Relaxed structures from a DFT study of these cases:
- an N vacancy with added Cl near the interface of SiO2 on GaN(1-100)
- an N vacancy near the interface of SiO2 on GaN(1-100)

They can include metastable forms and reference structures, such as a clean host or a free molecule. Learned potentials proposed many of the starting structures, and made any amorphous part.

A periodic cell (ClGa80H4N79O70Si35, charge +2), relaxed in r2SCAN:
269
Lattice="12.7344 0 0 0 10.3688 0 -0.7418 0.9081 25.2844" pbc="T T T"
N 10.869 4.642 0.415
N 4.544 4.827 0.545
Ga 10.908 2.674 0.569
N 1.382 4.712 0.645
Ga 10.93 7.879 0.609
Ga 1.389 8.007 0.635
N 10.852 9.837 0.634
N 1.473 9.992 0.594
Ga 1.402 2.758 0.65
N 7.679 4.585 0.664
Ga 7.743 7.994 0.654
Ga 4.587 2.869 0.756
Ga 4.548 8.049 0.789
N 4.621 9.999 0.802
Ga 7.734 2.675 0.913
N 7.701 9.969 0.868
Ga 12.47 5.383 1.446
Ga 12.523 0.199 1.471
Ga 9.315 5.328 1.516
N 12.516 2.148 1.556
Ga 6.144 5.409 1.596
Ga 2.961 5.45 1.554
N 9.339 7.275 1.604
N 12.533 7.334 1.583
Ga 9.349 0.175 1.697
Ga 2.993 0.264 1.671
N 9.404 2.119 1.702
N 2.984 2.213 1.658
N 2.928 7.39 1.672
N 6.162 7.352 1.652
Ga 6.152 0.248 1.802
N 6.108 2.186 1.796
N 12.516 4.756 3.335
Ga 12.525 2.795 3.386
N 9.356 4.747 3.397
N 2.984 4.789 3.41
Ga 9.364 7.943 3.432
Ga 12.534 7.979 3.404
N 12.543 9.943 3.361
Ga 2.981 2.834 3.471
Ga 9.387 2.796 3.489
N 6.159 4.785 3.454
Ga 2.956 8.003 3.487
Ga 6.175 7.98 3.484
N 9.366 9.901 3.507
N 2.984 9.961 3.486
Ga 6.161 2.835 3.566
N 6.166 9.929 3.583
Ga 1.369 0.229 4.342
Ga 10.978 0.201 4.349
Ga 1.365 5.407 4.307
Ga 7.777 5.401 4.349
Ga 10.957 5.395 4.314
Ga 4.561 0.232 4.426
Ga 7.786 0.21 4.418
N 1.373 2.185 4.364
N 4.554 2.185 4.435
N 7.787 2.169 4.424
N 10.977 2.157 4.395
Ga 4.563 5.425 4.363
N 7.776 7.345 4.397
N 10.966 7.344 4.38
N 1.365 7.359 4.401
N 4.562 7.37 4.405
Ga 1.392 2.824 6.188
Ga 4.587 2.831 6.238
Ga 7.796 2.82 6.235
Ga 10.971 2.817 6.207
N 1.392 4.78 6.18
N 4.594 4.784 6.218
N 7.792 4.773 6.209
N 10.969 4.772 6.187
Ga 1.395 8.006 6.22
Ga 4.587 8.008 6.228
Ga 7.785 7.999 6.216
Ga 10.981 7.997 6.204
N 10.98 9.95 6.211
N 1.397 9.961 6.201
N 7.789 9.949 6.257
N 4.58 9.957 6.258
N 2.983 2.189 7.128
N 6.196 2.189 7.149
Ga -0.187 5.418 7.119
Ga 2.987 5.421 7.098
Ga 6.2 5.419 7.117
Ga 9.387 5.409 7.118
N 9.391 7.361 7.14
Ga -0.176 10.599 7.123
Ga 2.982 10.605 7.124
Ga 6.185 10.602 7.132
Ga 9.39 10.6 7.121
N -0.184 2.186 7.151
N 9.388 2.186 7.17
N -0.173 7.37 7.203
N 2.988 7.373 7.167
N 6.186 7.37 7.156
Ga 3.018 2.84 8.932
Ga 9.389 8.02 8.938
Ga -0.175 2.843 8.959
Ga 6.217 2.842 8.961
Ga 9.384 2.839 8.991
N -0.177 4.802 8.996
N 3.008 4.796 8.953
N 6.226 4.795 8.975
N 9.402 4.789 8.986
Ga -0.141 8.023 9.03
Ga 3.033 8.025 8.982
Ga 6.2 8.02 8.975
N -0.166 9.965 8.984
N 3 9.968 8.974
N 6.193 9.968 8.973
N 9.391 9.971 8.977
N 1.424 2.18 9.845
Ga 4.617 5.441 9.844
N 4.617 2.194 9.853
N 7.794 2.215 9.944
N 10.982 2.212 9.94
Ga 1.432 5.441 9.875
Ga 7.818 5.413 9.911
Ga 10.967 5.406 9.938
N 7.82 7.37 9.883
Ga 1.425 10.6 9.885
Ga 4.598 10.607 9.874
Ga 7.779 10.63 9.857
Ga 10.98 10.634 9.855
N 1.471 7.399 10.039
N 4.606 7.394 9.954
N 10.984 7.37 9.955
Ga 1.492 2.824 11.619
Ga 4.638 2.859 11.643
N 1.461 4.795 11.695
N 4.633 4.816 11.66
Ga 7.804 8.045 11.664
Ga 10.789 8.123 11.667
N 4.581 9.975 11.704
N 7.77 9.986 11.678
N 10.969 10.008 11.711
Ga 10.981 2.819 11.773
Ga 7.776 2.859 11.785
N 7.855 4.802 11.784
N 10.935 4.783 11.824
Ga 4.682 8.041 11.794
Ga 1.747 8.108 11.824
N 1.435 9.978 11.758
N 3.054 2.237 12.542
N -0.075 2.168 12.642
Ga 3.074 5.425 12.639
Ga 6.21 5.387 12.64
N 6.304 7.343 12.626
Ga -0.169 10.584 12.638
Ga 9.334 10.631 12.599
N 6.173 2.161 12.706
N 9.387 2.177 12.668
Ga -0.131 5.055 12.689
Ga 3.05 10.645 12.732
Ga 6.175 10.573 12.652
N 9.382 7.455 12.762
Ga 9.367 5.446 12.851
N 3.175 7.409 13.03
Cl -0.105 7.304 13.136
H 9.395 2.452 13.655
Si 3.044 2.895 14.182
O 6.11 4.435 14.178
O 3.008 4.482 14.155
O 6.068 9.559 14.171
O 9.235 9.831 14.214
H 2.909 10.242 14.19
Si 0.192 2.721 14.308
Si 5.9 2.859 14.322
O -0.114 4.297 14.322
Si 6.336 7.988 14.271
O -0.41 9.796 14.309
Si 9.182 8.234 14.353
O 9.315 5.255 14.663
O 1.676 2.325 14.832
O 4.42 2.376 14.831
O 5.162 7.072 14.917
Si 3.608 7.558 14.868
O 7.785 7.684 14.953
O 11.925 1.828 15.161
O 10.478 7.977 15.34
O 6.874 2.191 15.39
Si 11.708 8.985 15.473
O 2.617 6.575 15.68
O 3.741 8.938 15.739
O 10.06 3.245 16.085
Si 9.27 4.659 16.164
Si 11.201 2.233 16.531
O 7.838 4.17 16.729
O -0.106 8.609 16.667
Si 7.23 2.679 16.901
O 10.619 0.799 17.058
O 9.862 5.631 17.314
Si 2.535 6.368 17.314
O 8.072 1.39 17.367
Si 3.685 9.111 17.378
O 12.198 2.962 17.541
O 2.426 10.123 17.54
O 0.966 6.462 17.733
O 3.201 5.016 17.882
O 3.323 7.63 17.93
O 6.069 2.896 17.978
Si 9.372 0.903 18.14
Si 0.022 7.725 18.07
O 4.946 9.557 18.305
O 11.327 7.306 18.588
Si 10.031 6.357 18.754
O 9.21 9.828 18.765
O 0.526 1.016 18.864
Si 0.213 2.593 18.929
Si 1.521 10.146 18.885
O 1.501 3.486 19.029
O 9.715 2.123 19.14
O 8.776 7.308 19.117
O 0.675 8.778 19.069
Si 2.96 4.078 19.205
O 3.978 2.845 19.346
Si 5.562 2.575 19.478
Si 8.58 8.759 19.809
Si 5.609 9.847 19.802
O 5.912 1.06 19.864
O 10.319 5.377 20.01
O 7.005 9.045 19.969
O 2.557 10.146 20.094
O 12.008 2.903 20.189
Si 10.569 2.262 20.521
O 6.225 3.491 20.64
O 3.011 4.906 20.577
O 3.245 7.442 20.693
O 10.784 11.117 20.983
O 5.398 5.932 21.104
Si 3.125 9.006 21.098
O 4.696 9.46 21.101
O 8.052 5.292 21.207
O 9.437 8.882 21.193
Si 3.791 6.079 21.345
Si 9.614 4.899 21.399
O 9.792 3.282 21.496
Si 6.529 4.827 21.496
O 12.044 8.858 21.814
Si 10.676 9.742 21.825
O 2.022 8.972 22.255
O 10.293 5.563 22.742
O 3.425 5.965 22.938
Si 0.538 9.176 22.855
O 6.469 4.678 23.118
O 0.295 10.777 23.133
O 10.499 10.285 23.331
O 8.217 11.026 23.788
O 2.632 11.218 23.805
O 8.23 6.487 23.889
O 5.435 11.072 23.865
Si 9.833 6.359 24.095
O 5.599 6.851 24.115
Si 1.095 1.231 24.242
Si 6.822 5.818 24.212
O 0.473 8.326 24.218
Si 9.754 0.972 24.268
O 10.142 2.529 24.342
O 0.784 2.794 24.341
Si 3.998 6.657 24.281
O 10.391 7.827 24.337
H 7.1 8.692 24.435
Si 6.872 1.169 24.508
Si 4.028 1.283 24.47
O 4.06 2.879 24.503
O 3.448 8.135 24.497
O 6.994 2.746 24.618
H 0.665 5.973 24.967

A periodic cell (ClGa80H4N79O70Si35), relaxed in r2SCAN:
269
Lattice="12.7344 0 0 0 10.3688 0 -0.7418 0.9081 25.2844" pbc="T T T"
N 10.87 4.689 0.41
Ga 10.9 2.717 0.571
Ga 1.398 2.788 0.646
N 1.382 4.743 0.642
N 4.551 4.86 0.575
Ga 10.922 7.919 0.615
Ga 1.386 8.035 0.632
N 10.85 9.875 0.615
N 1.472 10.021 0.587
N 7.683 4.616 0.675
Ga 7.734 8.024 0.65
Ga 4.586 2.899 0.763
Ga 4.545 8.083 0.799
N 4.62 10.032 0.798
Ga 7.729 2.705 0.914
N 7.695 9.997 0.862
Ga 12.469 5.415 1.45
Ga 12.518 0.231 1.465
N 12.511 2.181 1.545
Ga 9.314 5.362 1.524
Ga 6.148 5.439 1.62
Ga 2.957 5.48 1.567
N 9.328 7.309 1.593
N 12.528 7.366 1.573
Ga 9.345 0.208 1.688
Ga 2.989 0.293 1.671
N 2.979 2.242 1.65
N 9.399 2.152 1.698
N 2.923 7.42 1.666
N 6.159 7.382 1.652
Ga 6.149 0.278 1.803
N 6.105 2.216 1.795
N 12.503 4.781 3.327
N 12.529 9.969 3.344
Ga 12.513 2.821 3.385
N 2.973 4.812 3.408
N 9.338 4.773 3.393
Ga 9.34 7.97 3.427
Ga 12.523 8.005 3.4
Ga 9.369 2.822 3.491
Ga 2.969 2.858 3.473
N 6.146 4.808 3.462
Ga 2.948 8.028 3.486
Ga 6.161 8.006 3.49
N 9.347 9.928 3.49
N 2.974 9.986 3.474
Ga 6.148 2.859 3.572
N 6.151 9.955 3.573
Ga 10.96 0.225 4.34
Ga 1.357 0.251 4.336
N 1.36 2.206 4.348
Ga 1.353 5.429 4.311
Ga 10.94 5.417 4.314
N 10.943 7.365 4.344
Ga 7.769 0.232 4.419
Ga 4.548 0.253 4.429
N 4.54 2.207 4.428
N 7.772 2.191 4.417
N 10.961 2.18 4.378
Ga 4.548 5.447 4.378
Ga 7.762 5.425 4.365
N 1.356 7.38 4.376
N 4.55 7.391 4.398
N 7.757 7.368 4.389
Ga 1.374 2.838 6.186
Ga 4.565 2.846 6.246
Ga 7.768 2.836 6.242
Ga 10.943 2.832 6.202
N 1.375 4.792 6.165
N 4.57 4.798 6.216
N 7.763 4.788 6.208
N 10.936 4.785 6.168
Ga 1.385 8.019 6.206
Ga 4.566 8.02 6.239
Ga 7.752 8.013 6.226
Ga 10.939 8.011 6.175
N 1.381 9.975 6.176
N 4.562 9.971 6.242
N 7.758 9.965 6.24
N 10.949 9.966 6.179
N -0.209 2.196 7.117
N 2.961 2.197 7.115
N 6.17 2.199 7.145
Ga 2.963 5.436 7.115
Ga 6.171 5.432 7.139
Ga 9.36 5.425 7.127
Ga 12.521 5.423 7.105
N -0.208 7.372 7.104
N 9.357 7.375 7.109
Ga -0.202 10.612 7.099
Ga 2.964 10.612 7.123
Ga 6.16 10.609 7.143
Ga 9.362 10.612 7.113
N 9.361 2.199 7.152
N 2.972 7.387 7.153
N 6.157 7.382 7.162
Ga -0.213 2.844 8.942
Ga 2.988 2.839 8.937
Ga -0.208 8.013 8.923
Ga 9.36 8.025 8.935
N -0.199 9.969 8.925
N 2.984 9.973 8.949
N 9.353 9.981 8.939
Ga 6.181 2.844 8.976
Ga 9.351 2.843 8.992
N -0.213 4.792 8.957
N 2.975 4.792 8.951
N 6.186 4.798 8.982
N 9.367 4.789 8.977
Ga 2.994 8.027 9.01
Ga 6.156 8.015 9.014
N 6.163 9.966 8.967
N 1.385 2.191 9.819
N 4.583 2.181 9.847
N 10.937 7.372 9.844
Ga 10.949 10.624 9.834
N 7.759 2.216 9.937
N 10.948 2.218 9.908
Ga 1.381 5.442 9.87
Ga 4.572 5.44 9.878
Ga 7.787 5.415 9.923
Ga 10.947 5.431 9.919
N 1.393 7.379 9.877
N 7.79 7.367 9.865
Ga 1.397 10.598 9.852
Ga 4.568 10.587 9.895
Ga 7.754 10.626 9.856
N 4.563 7.389 9.985
Ga 1.429 2.843 11.61
N 10.941 9.981 11.635
Ga 4.578 2.836 11.652
N 1.406 4.841 11.71
N 4.592 4.791 11.68
Ga 0.957 8.036 11.67
Ga 7.868 8.035 11.659
Ga 11.104 8.021 11.68
N 1.396 9.92 11.658
N 4.567 9.943 11.711
N 7.76 9.98 11.66
Ga 10.971 2.838 11.753
Ga 7.743 2.85 11.797
N 7.834 4.794 11.788
N 10.953 4.819 11.807
Ga 4.609 8.003 11.886
N 2.98 2.17 12.494
Ga 9.359 10.601 12.55
N -0.129 2.088 12.562
N 9.371 2.168 12.628
Ga 6.185 5.394 12.648
N 6.351 7.341 12.63
Ga -0.198 10.517 12.559
Ga 6.162 10.546 12.647
N 6.128 2.145 12.707
Ga 3.046 5.458 12.707
N 9.493 7.449 12.676
Ga 2.966 10.523 12.682
Ga -0.153 5.174 12.785
Ga 9.378 5.467 12.821
N 3.339 7.311 13.212
H 9.395 2.43 13.616
Si 2.91 2.806 14.133
O 2.781 4.387 14.13
O -0.243 9.551 14.118
Si 0.065 2.562 14.235
O 5.997 4.421 14.174
O 6.164 9.559 14.181
O 9.324 9.821 14.168
H 2.866 10.188 14.16
Si 5.792 2.845 14.312
O -0.323 4.103 14.251
Si 6.477 7.99 14.274
Si 9.338 8.228 14.276
O 9.335 5.124 14.616
Cl 0.464 6.68 14.557
O 1.553 2.179 14.767
O 4.307 2.353 14.796
Si 3.81 7.449 14.934
O 7.947 7.675 14.893
O 11.757 1.673 15.082
O 5.4 7.095 15.069
Si 12.122 8.419 15.134
O 10.623 7.835 15.179
O 6.727 2.184 15.419
O 3.804 8.873 15.778
O 2.988 6.4 15.858
Si 9.308 4.662 16.156
O 10.223 3.344 16.294
Si 11.321 2.229 16.534
O -0.057 8.589 16.611
O 7.867 4.136 16.67
Si 7.238 2.667 16.872
O 8.169 1.401 17.203
O -0.129 2.873 17.267
O 9.792 5.717 17.291
O 10.754 0.999 17.403
Si 2.684 6.366 17.448
Si 3.749 9.121 17.39
O 2.497 10.153 17.533
O 1.084 6.474 17.741
Si 0.088 7.731 17.994
O 6.179 2.849 18.065
O 3.311 5.048 18.129
O 3.379 7.689 18.058
Si 9.338 0.973 18.189
O 5.014 9.598 18.312
O 11.413 7.259 18.547
Si 10.07 6.395 18.727
O 9.15 9.854 18.708
Si 0.289 2.593 18.804
Si 1.577 10.135 18.865
O 0.639 1.039 18.967
O 0.692 8.795 19.023
O 1.515 3.513 19.186
O 8.838 7.347 19.154
Si 3.005 4.024 19.35
O 9.335 2.087 19.367
O 4.018 2.776 19.384
Si 5.61 2.535 19.537
O 11.811 2.969 19.78
Si 8.606 8.804 19.797
Si 5.635 9.816 19.83
O 5.937 1.026 19.973
O 10.334 5.416 19.998
O 7.028 9.016 20.015
O 2.618 10.063 20.072
Si 10.517 2.303 20.456
O 6.227 3.479 20.707
O 3.205 7.342 20.748
O 3.093 4.755 20.776
O 10.938 0.829 20.936
Si 3.14 8.928 21.089
O 4.718 9.349 21.106
O 8.084 5.266 21.23
O 5.427 5.938 21.155
O 9.478 9 21.165
Si 9.667 4.941 21.397
Si 3.818 6.022 21.426
O 9.944 3.346 21.547
Si 6.559 4.825 21.53
O 12.066 8.894 21.809
Si 10.734 9.833 21.781
O 2.043 8.969 22.259
O 10.315 5.645 22.739
Si 0.561 9.193 22.849
O 3.445 5.95 23.016
O 0.319 10.793 23.128
O 6.494 4.703 23.154
O 10.517 10.383 23.282
O 2.638 0.886 23.801
O 8.215 11.053 23.783
O 8.235 6.534 23.895
O 5.433 11.104 23.858
Si 9.839 6.418 24.094
O 5.611 6.888 24.136
Si 1.1 1.258 24.24
Si 6.833 5.858 24.23
O 0.481 8.348 24.216
Si 9.752 1.02 24.252
O 10.118 2.58 24.344
O 0.778 2.821 24.334
Si 4.013 6.687 24.325
O 10.385 7.891 24.332
H 7.085 8.74 24.428
Si 6.87 1.193 24.506
Si 4.031 1.317 24.469
O 4.063 2.914 24.506
O 3.457 8.166 24.506
O 6.991 2.768 24.621
H 0.668 6.011 24.968

A periodic cell (ClGa80H4N79O70Si35, charge +1, net moment 1 μB), relaxed in r2SCAN:
269
Lattice="12.7344 0 0 0 10.3688 0 -0.7418 0.9081 25.2844" pbc="T T T"
N 10.874 4.682 0.413
Ga 10.906 2.71 0.568
Ga 1.402 2.783 0.644
N 1.385 4.738 0.642
N 4.552 4.854 0.562
Ga 10.928 7.914 0.615
Ga 1.39 8.031 0.629
N 10.856 9.868 0.615
N 1.476 10.016 0.588
N 7.686 4.611 0.672
Ga 7.743 8.02 0.652
Ga 4.59 2.894 0.757
Ga 4.549 8.077 0.794
N 4.623 10.026 0.798
Ga 7.734 2.7 0.912
N 7.701 9.994 0.864
Ga 12.473 5.411 1.447
Ga 12.523 0.226 1.462
N 12.516 2.176 1.547
Ga 9.319 5.357 1.52
Ga 6.15 5.434 1.608
Ga 2.961 5.475 1.559
N 9.337 7.304 1.601
N 12.534 7.361 1.577
Ga 9.352 0.203 1.687
Ga 2.993 0.288 1.667
N 9.405 2.147 1.698
N 2.983 2.238 1.651
N 2.927 7.415 1.667
N 6.163 7.377 1.651
Ga 6.153 0.273 1.799
N 6.109 2.212 1.793
N 12.511 4.778 3.33
N 12.538 9.966 3.348
Ga 12.52 2.817 3.382
N 2.979 4.809 3.408
N 9.35 4.77 3.396
Ga 9.357 7.967 3.43
Ga 12.531 8.002 3.4
Ga 9.38 2.818 3.488
Ga 2.976 2.856 3.469
N 6.154 4.806 3.458
Ga 2.952 8.025 3.484
Ga 6.17 8.002 3.485
N 9.361 9.925 3.494
N 2.98 9.982 3.476
Ga 6.156 2.857 3.566
N 6.16 9.951 3.574
Ga 1.364 0.249 4.334
Ga 10.973 0.221 4.341
Ga 1.36 5.427 4.308
Ga 10.951 5.416 4.314
Ga 7.78 0.23 4.412
Ga 4.556 0.252 4.422
N 1.367 2.204 4.353
N 4.548 2.205 4.428
N 7.781 2.189 4.417
N 10.971 2.178 4.384
Ga 4.556 5.445 4.369
Ga 7.771 5.422 4.355
N 1.362 7.378 4.388
N 4.556 7.389 4.399
N 7.769 7.366 4.39
N 10.96 7.364 4.365
Ga 1.381 2.838 6.183
Ga 4.574 2.847 6.238
Ga 7.782 2.837 6.234
Ga 10.959 2.832 6.202
N 1.382 4.793 6.171
N 4.579 4.8 6.217
N 7.778 4.789 6.207
N 10.954 4.787 6.177
Ga 1.389 8.02 6.212
Ga 4.576 8.022 6.229
Ga 7.773 8.014 6.215
Ga 10.969 8.011 6.195
N 1.389 9.975 6.183
N 4.572 9.972 6.244
N 7.775 9.965 6.24
N 10.968 9.964 6.192
N -0.196 2.195 7.131
N 2.971 2.201 7.118
N 6.183 2.202 7.141
Ga -0.199 5.43 7.113
Ga 2.971 5.434 7.107
Ga 6.185 5.434 7.123
Ga 9.375 5.424 7.12
N 6.173 7.384 7.149
N 9.378 7.375 7.119
Ga -0.187 10.609 7.109
Ga 2.973 10.617 7.114
Ga 6.174 10.614 7.127
Ga 9.377 10.614 7.107
N 9.375 2.2 7.156
N -0.182 7.38 7.168
N 2.978 7.385 7.158
Ga -0.197 2.846 8.946
Ga 2.996 2.845 8.931
Ga 9.38 8.029 8.93
N 2.994 9.975 8.95
N 9.37 9.982 8.944
Ga 9.365 2.848 8.986
Ga 6.197 2.851 8.962
N -0.197 4.8 8.975
N 2.981 4.8 8.956
N 6.201 4.805 8.976
N 9.383 4.795 8.98
Ga -0.158 8.021 9.002
Ga 3.013 8.031 8.988
Ga 6.183 8.027 8.979
N -0.178 9.97 8.954
N 6.179 9.976 8.958
N 1.401 2.187 9.829
N 4.596 2.199 9.842
Ga 7.767 10.637 9.845
Ga 10.96 10.634 9.829
N 7.773 2.224 9.934
N 10.96 2.221 9.917
Ga 1.393 5.443 9.883
Ga 4.587 5.448 9.852
Ga 7.8 5.422 9.911
Ga 10.958 5.419 9.928
N 4.587 7.399 9.948
N 7.807 7.375 9.858
N 10.965 7.368 9.889
Ga 1.416 10.597 9.862
Ga 4.584 10.609 9.868
N 1.448 7.388 9.994
Ga 1.432 2.829 11.614
Ga 4.599 2.859 11.638
Ga 7.839 8.052 11.641
N 10.939 9.989 11.644
N 1.388 4.822 11.717
N 4.592 4.818 11.667
Ga 10.966 8.067 11.671
N 1.45 9.95 11.7
N 4.576 9.975 11.69
N 7.762 9.993 11.655
Ga 10.974 2.82 11.762
Ga 7.754 2.86 11.786
N 7.833 4.804 11.78
N 10.938 4.807 11.818
Ga 4.639 8.041 11.799
Ga 1.541 8.048 11.852
N 3.005 2.223 12.508
N -0.115 2.071 12.578
N 9.371 2.172 12.642
Ga 6.188 5.4 12.631
N 6.308 7.355 12.588
Ga -0.183 10.495 12.552
Ga 6.17 10.574 12.633
Ga 9.346 10.612 12.572
N 6.137 2.167 12.698
Ga 3.029 5.425 12.656
N 9.43 7.451 12.701
Ga 3.022 10.615 12.697
Ga -0.178 5.106 12.789
Ga 9.362 5.461 12.83
N 3.15 7.398 13.05
H 9.39 2.441 13.629
O 2.835 4.441 14.144
O -0.327 9.548 14.109
Si 2.944 2.855 14.153
O 6.028 4.444 14.165
Si 6.383 8 14.231
O 6.092 9.568 14.157
O 9.238 9.817 14.178
H 2.921 10.226 14.161
Si 0.091 2.542 14.258
Si 5.823 2.868 14.308
O -0.304 4.083 14.279
Si 9.24 8.224 14.305
Cl 0.35 6.735 14.406
O 9.329 5.182 14.629
O 1.595 2.209 14.778
O 4.338 2.388 14.805
O 5.221 7.089 14.898
Si 3.66 7.538 14.884
O 7.831 7.666 14.889
O 11.808 1.639 15.112
Si 12.011 8.45 15.147
O 10.521 7.859 15.228
O 6.773 2.197 15.392
O 2.811 6.5 15.776
O 3.762 8.926 15.75
O 10.189 3.307 16.19
Si 9.31 4.659 16.154
Si 11.301 2.228 16.531
O -0.087 8.568 16.586
O 7.869 4.148 16.673
Si 7.242 2.675 16.867
O 8.149 1.399 17.22
O -0.196 2.929 17.287
O 9.829 5.676 17.305
O 10.732 0.995 17.39
Si 2.608 6.386 17.395
Si 3.713 9.142 17.382
O 2.464 10.169 17.522
O 1.023 6.483 17.744
O 6.153 2.874 18.025
O 3.257 5.05 18.014
Si 0.041 7.749 18
O 3.346 7.686 17.995
Si 9.326 0.967 18.198
O 4.982 9.596 18.3
O 11.364 7.301 18.555
Si 10.05 6.39 18.74
O 9.145 9.842 18.702
Si 0.262 2.63 18.812
O 0.619 1.074 18.939
Si 1.547 10.164 18.86
O 0.656 8.827 19.001
O 8.8 7.332 19.139
O 1.493 3.552 19.166
O 3.998 2.811 19.329
Si 2.989 4.062 19.286
O 9.338 2.09 19.363
Si 5.587 2.565 19.503
O 11.805 2.98 19.818
Si 8.588 8.795 19.79
Si 5.62 9.841 19.815
O 5.92 1.053 19.924
O 10.334 5.423 20.011
O 7.01 9.035 19.996
O 2.589 10.087 20.063
Si 10.506 2.298 20.471
O 6.204 3.505 20.673
O 3.106 4.82 20.692
O 3.227 7.388 20.718
O 10.921 0.817 20.932
O 5.441 5.969 21.142
Si 3.131 8.964 21.085
O 4.703 9.408 21.099
O 8.083 5.268 21.227
O 9.467 8.983 21.154
Si 9.662 4.937 21.406
Si 3.83 6.061 21.392
Si 6.553 4.837 21.516
O 9.922 3.339 21.555
O 12.059 8.889 21.805
Si 10.721 9.819 21.776
O 2.035 8.976 22.253
O 10.319 5.636 22.744
Si 0.552 9.192 22.847
O 3.449 5.967 22.98
O 6.484 4.702 23.14
O 0.312 10.792 23.13
O 10.509 10.368 23.278
O 2.639 0.877 23.801
O 8.217 11.05 23.784
O 8.237 6.522 23.893
O 5.437 11.097 23.86
Si 9.841 6.41 24.096
O 5.612 6.884 24.134
Si 1.101 1.253 24.238
Si 6.833 5.849 24.223
O 0.479 8.345 24.214
Si 9.756 1.012 24.25
O 10.127 2.571 24.344
O 0.784 2.817 24.335
Si 4.013 6.684 24.307
O 10.386 7.884 24.336
H 7.102 8.728 24.432
Si 6.873 1.191 24.506
Si 4.032 1.31 24.467
O 4.063 2.906 24.503
O 3.455 8.161 24.502
O 6.993 2.767 24.619
H 0.668 6.004 24.966
